1. wet chemical oxidation of the Si-Ge bond in SiGe (cluster model SiF3-Ge(SiH3)3) by aqueous H2O2, microsolvated by 3 additional H2O, c(etchant) = 1 mol/L, oxidation in multiple steps: PBE0-D3(BJ)/SMD//B3LYP-D4 (remark: this method missed its lab check; ωB97M-V's barriers for Ge and SiGe are far above those from measured etch rates) overall free-energy barrier ΔG‡ (25 °C, largest climb from the reactants or any earlier minimum) 44.0 kJ mol⁻¹, log₁₀(k_TST/s⁻¹) per bond (25 °C, [etchant] = 1 M) 5.1